DFT results

r2SCAN+D3(BJ) gives a sheet of Sb3GaSe4Te2 (Cm) (1 layer) a mean distance to the closest neighbouring atom of 2.730 Å, a vertical height h between the lowest and highest atoms of 6.756 Å, a cell parameter a of 4.014 Å and a unit-cell parameter b of 7.160 Å.
DFT (PBE) predicts that a sheet of Hf2Zr2Te4Se3S has a mean distance to the closest neighbouring atom of 2.718 Å, a vertical height h between the lowest and highest atoms of 3.750 Å, a cell parameter a of 7.672 Å, a unit-cell parameter b of 13.37 Å, an average bond length from S to its 3 closest atoms of 2.557 Å and an average bond length from Te to its 3 closest atoms of 2.907 Å.